DFT results

Within PET-MAD-S 1.6+D3(BJ) (machine-learned potential), BeGaAlTe4 [I-4] (-0.8% biaxial strain in the (001) plane) is found to have an energy difference ΔE with respect to the unstrained lattice of 0.770 meV per atom and a direction-averaged in-plane stress σ$_{ip}$ (positive for tension) of -0.555 GPa.
Ga$_2$MgSe$_4$ [P$\bar{4}$2m, no. 111] was studied in PBEsol+D3(BJ) (remark: without LO-TO splitting), where its top zone-centre optical mode equals 321 cm⁻¹.
VZr$_2$C$_3$ [I4/mmm, no. 139] was studied in MS0, where its mean atomic volume equals 12 Å³ per atom.
Within DFT-HSE06, Zn$_2$NaKP$_2$ [P$\bar{3}$m1, no. 164] is found to have a theoretical lowest direct band-gap energy E$_{dir}$ of 1.846 eV.